## monoclinic HfO2, Nb_{Hf}-Lu_{Hf} complex, charge -1, spin 1/2, about C1 symmetry, nucleus: Hf with 7 O at 2.01 to 2.27 Å, 3.4 Å from the atom with the most spin
r2SCAN on HSE06 geometries results
remark: hardly checked against measurements for such a metal; the isotropic part lacks core polarization
¹⁷⁷Hf isotropic hyperfine parameter a_iso: 4.83 MHz
dipolar ¹⁷⁷Hf hyperfine coupling constant T (A∥ = a_iso + 2T): 0.49 MHz